{"compound": "Cu3Ni2Pd4Sn3", "space_group": "P3m1, trigonal", "system": "at p = 6 GPa", "method": "SCAN", "density of states within about 0.4 eV of the Fermi level [states/eV per atom]": 0.440}
{"compound": "Sc8AsP5Se2", "space_group": "Immm", "system": "on the lattice of Sc8AsP5S2", "method": "DFT (PBEsol)", "density of states within about 0.4 eV of the Fermi level [states/eV per atom]": 0.244}